First-principles data

| crystal | space group | case | theory | shortest N-Ta distance [Å] | shortest N-C distance [Å] | distance of N from the nearest ideal C site (a vacated one) [Å] | distance of N from the nearest vacated Ta site [Å] |
|---|---|---|---|---|---|---|---|
| Ta2C | P-3m1 | N trapped at a vacancy of Ta, N next to 5 Ta and 1 C, host C displaced off the lattice sites | r²SCAN | 2.08 | 2.62 | 0.22 | 2.4 |